crystal & system & functional & remark & stable charge state for E_F from E_V to E_C in Si₀.₇₅Ge₀.₂₅ [e] \\
\hline
Si dangling bond (backed by three O) with Sb in place of the Si near the interface of SiO2 on Si0.75Ge0.25(110) strained to Si & 4.3 Å from interface 2 on the amorphous SiO₂ side & DFT-r2SCAN & one site in one model; shallow levels aren't counted & 0.00 \\
Sn on Si's site near the interface of pseudomorphic Si0.75Ge0.25 on Si(001) & Si side of interface 1, 2.0 Å in, site bound to 4 Si & TASK & one site in one model; shallow levels aren't counted & 0.00 \\